Within optB88-vdW//rev-vdW-DF2, the elementary step (CH3)2NNH2* → N(CH3)2* + NH2* over Ru(0001) at a PhEt precoverage of 1.3 per nm² (1.59 nm² cell, PhEt: ethylbenzene) (remark: the same calculation in rev-vdW-DF2 missed its lab check on clean surfaces' barriers; any barrier to entering the layer is left out) is found to have a transition-state energy relative to the gas-phase reactant of -1.14 eV. Within r2SCAN+rVV10//rev-vdW-DF2, the bond-breaking step MoO<sub>2</sub>I<sub>2</sub>* → MoOI<sub>2</sub>* + oxygen adatom on molybdenum (321) with a preadsorbed NH density of 12.6 nm⁻² (lateral cell area: 1.11 nm²) (remark: the same calculation in rev-vdW-DF2 missed its lab check on clean surfaces' barriers; the barrier may be too high, as the path starts above the reactants' lowest state; the layer rearranges into a higher form than its reference, and a lower one may exist) is found to have a transition-state energy relative to the gas-phase reactant of -3.56 eV and a change in apparent activation energy relative to the clean surface, both measured from the gas phase of 4.07 eV. the reaction (CH3)2NNH2* → CH3N(CH2)NH2* + H* on Rh(111) precovered with 6.0 Cl per nm² (1.01 nm² cell) was studied in rev-vdW-DF2 (remark: this method missed its lab check on clean surfaces' barriers; any barrier to entering the layer is left out), where its transition-state energy relative to the gas-phase reactant equals -0.86 eV.